DFT results

Compound & Space group & Method & Remark & Electron effective mass [m_0] \\
\hline
Al4As3Sb & P-4m2 & MS-B86bl & - & 0.24 \\
monoclinic Sr$_2$Ta$_2$O$_7$ (strontium pyrotantalate) & C2/m, No. 12 & r2SCAN & doubtful & 2.10 \\
ZnAlBTe4 & I-4 & LDA & - & 0.25 \\
rhombohedral AgBiSTe & R3m, No. 160 & r2SCAN & doubtful & 0.23 \\
tetragonal CaPbCl$_4$ & P4/mmm, No. 123 & PBEsol & - & 0.42 \\
rhombohedral ordered PbS$_{0.2}$Se$_{0.6}$Te$_{0.2}$ & R3m, No. 160 & HSE06 & doubtful & 0.15 \\
monoclinic ScPS$_2$Se$_2$ & C2, No. 5 & N12 & - & 1.14 \\
cubic K$_2$NaP & F$\bar{4}$3m, No. 216 & mTASK & - & 0.37 \\
monoclinic ordered Mg$_{0.25}$Cd$_{0.75}$Se$_{0.25}$Te$_{0.5}$S$_{0.25}$ & Pm, No. 6 & BEEF-vdW & - & 0.09 \\
monoclinic In$_3$BP$_3$As & Cm, No. 8 & MS-PBEl & - & 0.12 \\
triclinic Mg$_2$Zn$_4$Se$_3$S$_2$Te & P1, No. 1 & r²SCAN+SOC & - & 0.17 \\
rhombohedral Li$_3$Ba$_2$SrP$_3$ & R32, No. 155 & PBEsol & - & 0.17 \\
tetragonal Na$_2$Bi$_2$O$_2$SSe & P4mm, No. 99 & r2SCAN & - & 0.26 \\
rhombohedral NaGaIn$_2$Cl$_6$ & R$\bar{3}$, No. 148 & EV93 & - & 0.76 \\
triclinic ordered AgTa$_{0.5}$Nb$_{2.5}$O$_8$ & P1, No. 1 & r²SCAN+D3(BJ) & - & 1.68 \\
Li3Nb2BiO9 & P-3m1 & r2SCAN & - & 0.42 \\